[HSE] orthorhombic Al2ScYN4 (Pmm2), -4.5% uniaxial strain along [100], other dimensions held: theoretical band gap = 1.63 eV
[GGA-PBE] rhombohedral BiScO3 (R32): theoretical band gap = 2.17 eV
[r²SCAN+rVV10] trigonal Zr2Te2SeS (P3m1) (remark: doubtful: it includes the strain energy of another functional's geometry): formation energy = -1.37 eV per atom
[GGA-PBEsol] tetragonal Ni3Co3Ru2 (P4mm), on the lattice of Fe2Co3Ni3: density of states within about 0.2 eV of the Fermi level = 1.548 states/eV per atom, spin polarisation near the Fermi level = -6.12 %, largest spin moment on one atom = 0.935 μB